{"formula": "Zn₂CdMgO₄", "sg": "#6", "case": "+1.6% biaxial strain parallel to (001), zero out-of-plane strain", "xc": "DFT-LDA", "effective mass of electrons [mₑ]": 0.13}
{"formula": "Mg3S2Se", "sg": "Cm", "xc": "DFT (PBEsol)", "effective mass of electrons [mₑ]": 0.23}
{"formula": "ZnSiCl6", "sg": "R-3", "xc": "WC", "effective mass of electrons [mₑ]": 0.52}
{"formula": "2H-copper scandium oxide", "xc": "GLLB-SC", "effective mass of electrons [mₑ]": 0.75}
{"formula": "ReW₂NbS₈", "sg": "#25", "case": "under uniaxial strain of +1.6% in the [001] direction, other dimensions fixed", "xc": "rev-vdW-DF2", "remark": "doubtful", "effective mass of electrons [mₑ]": 0.71}
{"formula": "normal spinel magnesium indium sulfide", "xc": "DFT (PBE)", "effective mass of electrons [mₑ]": 0.37}
{"formula": "Sr2YTaF12", "sg": "C222", "xc": "DFT-LDA", "remark": "doubtful", "effective mass of electrons [mₑ]": 6.51}
{"formula": "TiSrGeO₅", "sg": "#14", "case": "+2.4% biaxial strain parallel to (001), zero out-of-plane strain", "xc": "DFT (PBEsol)", "effective mass of electrons [mₑ]": 1.09}